At the r2SCAN on r2SCAN+rVV10 geometries level, a surface Ru atom (bonded to 9 Ru, and to Ru of the adsorbate; level with the adsorbate-free surface's top heavy atom) beside the adsorbed product of the step RuO4 → RuO3* + O* on bare (0001)-oriented ruthenium surface (coverage 0.99 per nm²) (remark: the product may have lower forms) shows a ground-state Bader charge of Ru of -0.02 e and a net Bader charge of the core-ionized ruthenium atom, core-hole charge included of -0.31 e.

According to r2SCAN on r2SCAN+rVV10 geometries, a surface Ru atom (bonded to 6 Al and 4 Ru, and to S of the adsorbate; 0.1 Å above the adsorbate-free surface's top heavy atom; one of 2 alike) beside intact adsorbed EtSH on bare (110) face of RuAl (coverage 1.00 per nm²) (remark: at best metastable, as a reacted form is lower) has a ground-state Bader charge of Ru of -1.53 e and a net Bader charge of the core-ionized ruthenium atom, core-hole charge included of -1.41 e.